## rhombohedral Cs₂RbAg₃Sb₂ (space group R3̄m)
hybrid DFT (HSE06) results
theoretical bandgap: 1.82 eV

## rhombohedral Ca₃Rh₇Ga₂ (space group R3̄m)
DFT (r2SCAN) results
formation energy per atom: -0.58 eV/atom

## orthorhombic LaRhSn (space group Pnma)
DFT (r2SCAN) results
closest La–Rh contact distance: 2.72 Å
closest Rh–Sn contact distance: 2.75 Å

## Ca5CdO6 (space group C2/m)
DFT (r2SCAN) results
volume per atom: 13.6 Å³ per atom